Calculated properties

[RPBE-D3//r²SCAN+rVV10] ZrBr4 on hydroxylated α-cristobalite SiO2(101) with 4.9 Q3 silanols per nm², coverage 0.61 per nm², intact (remark: the same calculation in r2SCAN+rVV10 missed its lab check): adsorption energy (negative if bound) = -0.67 eV
[rev-vdW-DF2//r²SCAN+rVV10] O2 adsorbed on fluorinated bixbyite Y2O3(111) with 3.1 bridging F per nm², coverage 0.52 per nm², intact (remark: not checked against measurements): adsorption energy (negative if bound) = -0.22 eV